a-Al₂O₃ with OH coverage of 7.2 nm⁻², Br atom (bonded to Ti; one of 2 alike) of intact adsorbed TiBr4, coverage 0.90 per nm²; HSE06 ΔSCF on r2SCAN+rVV10 geometries (remark: its lab check passed, but had no case like this; one small patch, and a learned potential made the glass; the surface is metastable, as it has a lower form; partly dissociated, with a bond stretched by over 18%; a bond of the surface opens); bromine 3d5/2 ionisation energy referred to the adsorbate-free surface's vacuum level after calibration against a single measured line 73.15 eV
hydroxylated monoclinic HfO2(-111), with 2.3 terminal OH and 2.3 bridging OH per nm², Br atom (bonded to H, and to Hf of the surface; donating an H bond to O) of intact adsorbed HBr, coverage 0.76 per nm²; r2SCAN ΔSCF on r2SCAN+rVV10 geometries (remark: its lab check passed, but had no case like this; at best metastable, as a reacted form is lower); bromine 3d5/2 ionisation energy referred to the adsorbate-free surface's vacuum level after calibration against a single measured line 75.03 eV